First-principles data

According to transition-state theory on r2SCAN+rVV10, butylsilane adsorbed on OH-terminated amorphous HfO2 (6.7 OH nm⁻²) (1.19 nm² surface unit cell) (remark: not checked against measurements; one patch of a glass that a learned potential made) has an Arrhenius parameter Ea of molecular desorption at 250 °C of 0.74 eV, a log10(A_des / s⁻¹) for molecular desorption at 250 °C of 17.3, a log10 of the first-order rate constant for molecular desorption in s⁻¹ at 150 °C of 8.4, a log10 of the first-order rate constant for molecular desorption in s⁻¹ at 250 °C of 10.1, a log10 of the first-order rate constant for molecular desorption in s⁻¹ at 350 °C of 11.3 and a log10 of the first-order rate constant for molecular desorption in s⁻¹ at 450 °C of 12.1. At the transition-state theory on r2SCAN+rVV10 level, bis(acetylacetonato)dicarbonylruthenium adsorbed on a full inhibitor layer of bis(dimethylamino)dimethylsilane (bound by SiMe2(NMe2)2 → SiC4H12N* + C2H6N*; 1.1 per nm²) on clean (100) surface of TiN (1.78 nm² surface unit cell) (remark: not checked against measurements; with estimated vibrations) shows an Arrhenius parameter Ea of molecular desorption at 250 °C of 1.17 eV, a log10(A_des / s⁻¹) for molecular desorption at 250 °C of 22.1, a log10 of the first-order rate constant for molecular desorption in s⁻¹ at 150 °C of 8.1, a log10 of the first-order rate constant for molecular desorption in s⁻¹ at 250 °C of 10.8 and a log10 of the first-order rate constant for molecular desorption in s⁻¹ at 350 °C of 12.6. According to transition-state theory on r2SCAN+rVV10, (cyclopentadienyl)tris(dimethylamido)hafnium adsorbed on NH2-terminated α-cristobalite SiO2(101) (4.9 NH2/nm²) (1.63 nm² surface unit cell) (remark: not checked against measurements; the slab has a lower form; the surface is metastable, as it has a lower form) has an Arrhenius parameter Ea of molecular desorption at 250 °C of 0.79 eV, a log10(A_des / s⁻¹) for molecular desorption at 250 °C of 18.8, a log10 of the first-order rate constant for molecular desorption in s⁻¹ at 150 °C of 9.4, a log10 of the first-order rate constant for molecular desorption in s⁻¹ at 250 °C of 11.2 and a log10 of the first-order rate constant for molecular desorption in s⁻¹ at 350 °C of 12.4.